WTa₅Ti₂ (space group P-4m2) / r2SCAN / c33 284.3 GPa / c44 51.86 GPa / Poisson's ratio νH in the Hill approximation 0.361 / vL (polycrystal) 4.457 km/s / S-wave velocity of the polycrystalline material 2.081 km/s / θD from elastic constants 267.8 K